Simulation summary

Hf2SnAs3 (space group P-4m2), on the lattice of Hf2GeAs3 / DFT (r2SCAN) / basal-plane resistivity due to electron-phonon scattering at 300 K 17.77 μΩ-cm / ρ_c (phonon-limited, 300 K) 112.9 μΩ-cm / electron-phonon interaction constant lambda 0.475 / electron MFP at 300 K 9.732 nm
ordered NiGa0.5Al0.5 (space group P63/mmc) / DFT (r2SCAN) / basal-plane resistivity due to electron-phonon scattering at 300 K 5.878 μΩ-cm / ρ_c (phonon-limited, 300 K) 10.61 μΩ-cm / electron-phonon interaction constant lambda 0.224 / electron MFP at 300 K 13.61 nm